Calculations on trigonal PtS4Sn (P-3m1) with r²SCAN+rVV10 yield an orientationally averaged effective hole mass (harmonic average) of 1.162 m_0.
Calculations on orthorhombic Li3PSe4 (Pmn21) with DFT-PBEsol yield an orientationally averaged effective hole mass (harmonic average) of 1.158 m_0, a shear modulus (VRH average) of 9.07 GPa, an isotropic Young's modulus in the Voigt–Reuss–Hill (VRH) scheme of 24.49 GPa, a Poisson's ratio from the Hill-averaged bulk and shear moduli of 0.350 and a polycrystalline longitudinal sound velocity of 3.411 km/s.
Calculations on AgInSnS4 (I-4) with DFT-r2SCAN yield an orientationally averaged effective hole mass (harmonic average) of 0.715 m_0.
Calculations on BaSr2O3 (P-3m1) with PBEsol+D3(BJ) (remark: doubtful) yield an orientationally averaged effective hole mass (harmonic average) of 1.086 m_0.
Calculations on rhombohedral Cd2HgTe4Zn (R3m) with DFT-r2SCAN yield an orientationally averaged effective hole mass (harmonic average) of 0.145 m_0.
With DFT-r2SCAN, we obtain for rhombohedral AsCd2Li2P (R3m) an orientationally averaged effective hole mass (harmonic average) of 0.153 m_0.
Calculations on monoclinic AtBr3Hg2 (Cm) with r²SCAN+D3(BJ) (remark: doubtful) yield an orientationally averaged effective hole mass (harmonic average) of 1.038 m_0.
Calculations on tetragonal Ca2GeN4Si (I-4) with DFT-r2SCAN (remark: doubtful) yield an orientationally averaged effective hole mass (harmonic average) of 1.091 m_0.
Calculations on Li2ZnSiS4 (I-42m) with DFT-r2SCAN yield an orientationally averaged effective hole mass (harmonic average) of 1.203 m_0.
With DFT-PBEsol, we obtain for monoclinic InN4ScY2 (Cm) an orientationally averaged effective hole mass (harmonic average) of 0.598 m_0, a shear modulus (VRH average) of 103.3 GPa, an isotropic Young's modulus in the Voigt–Reuss–Hill (VRH) scheme of 259.0 GPa, a Poisson's ratio from the Hill-averaged bulk and shear moduli of 0.253 and a polycrystalline longitudinal sound velocity of 7.084 km/s.
Calculations on monoclinic FOSr (C2/m) with DFT-r2SCAN (remark: doubtful) yield an orientationally averaged effective hole mass (harmonic average) of 9.092 m_0.
With DFT-r2SCAN, we obtain for rhombohedral ordered In0.8Al0.2P (R3m) an orientationally averaged effective hole mass (harmonic average) of 0.221 m_0.